Computed values

gas-phase reaction Sb(OtBu)3 + NH3 → Sb(NH2)(OtBu)2 + tBuOH by CCSD(T)//PBE0-D3(BJ) (remark: not checked against measurements) -> heat of reaction at 298 K (ΔH, negative if exothermic) 38.6 kJ mol⁻¹
gas-phase reaction Rh(EtCp)(chd) → Rh(EtCp) + chd, chd: 1,3-cyclohexadiene by rev-vdW-DF2//PBE0-D3(BJ) (remark: not checked against measurements) -> ΔH_rxn at 298 K 355.9 kJ mol⁻¹
gas-phase reaction GaH2(tBu) → GaH + isobutane by r2SCAN-D4//PBE0-D3(BJ) (remark: not checked against measurements) -> heat of reaction at 298 K (ΔH, negative if exothermic) 46.7 kJ mol⁻¹
gas-phase reaction TeHI → Te + HI by r2SCAN-D4//PBE0-D3(BJ) (remark: not checked against measurements; spin-orbit coupling is treated only roughly) -> heat of reaction at 298 K (ΔH, negative if exothermic) 140.7 kJ mol⁻¹
NH3 oxidative addition at Rh(Me-amd)(CO) forming RhH(Me-amd)(NH2)(CO) in the gas phase, Me-amd: N,N'-dimethylacetamidinate by ωB97M-V//ωB97X-D3(BJ) (remark: this method missed its lab check on transition metals' reaction enthalpies; a species has a lower, rearranged form) -> heat of reaction ΔH at 298 K -24.9 kJ mol⁻¹, Gibbs free energy of reaction at 100 °C and 1 bar 31.2 kJ mol⁻¹, Gibbs free energy of reaction at 200 °C and 1 bar 46.4 kJ mol⁻¹, Gibbs free energy of reaction at 300 °C and 1 bar 61.5 kJ mol⁻¹, Gibbs free energy of reaction at 400 °C and 1 bar 76.3 kJ mol⁻¹
the gas-phase reaction Sc(iPr-amd)3 + H2O → Sc(OH)(iPr-amd)2 + HiPr-amd, iPr-amd: N,N'-diisopropylacetamidinato by ωB97M(2)//PBE0-D3(BJ) (remark: not checked against measurements) -> heat of reaction at 298 K (ΔH, negative if exothermic) 33.7 kJ mol⁻¹
gas-phase reaction Y(NHtBu)3 → Y(NH2)(NHtBu)2 + Me2C=CH2 by PBE0-D3(BJ) (remark: not checked against measurements) -> heat of reaction at 298 K (ΔH, negative if exothermic) 70.9 kJ mol⁻¹, reaction entropy at 298 K and 1 bar 205 J/(mol K)
the gas-phase reaction MoCpMe(CO)3 + H2 → MoCpH(CO)3 + CH4 by PBE0-D3(BJ) (remark: not checked against measurements) -> heat of reaction at 298 K (ΔH, negative if exothermic) -99.0 kJ mol⁻¹, reaction entropy at 298 K and 1 bar 34 J/(mol K)
the gas-phase reaction SiEt(OMe)3 → SiH(OMe)3 + C2H4 by r2SCAN-D4//PBE0-D3(BJ) (remark: not checked against measurements) -> heat of reaction at 298 K (ΔH, negative if exothermic) 142.7 kJ mol⁻¹
the gas-phase reaction GeMe3(NEt2) → GeMe3(NHEt) + C2H4 by CCSD(T)//PBE0-D3(BJ) (remark: not checked against measurements) -> heat of reaction at 298 K (ΔH, negative if exothermic) 69.8 kJ mol⁻¹
the gas-phase reaction Al(CH3CH(CH2)CH3)2(CH2CHCH2) → AlH(CH3CH(CH2)CH3)(CH2CHCH2) + CH3C(CH2)CH3 by ωB97M-V//PBE0-D3(BJ) (remark: this method missed its lab check) -> ΔH_rxn at 298 K 103.1 kJ mol⁻¹
gas-phase reaction Sn(OtBu)4 + H2S → Sn(OtBu)3(SH) + tBuOH by ωB97M(2)//PBE0-D3(BJ) (remark: not checked against measurements) -> heat of reaction at 298 K (ΔH, negative if exothermic) -20.9 kJ mol⁻¹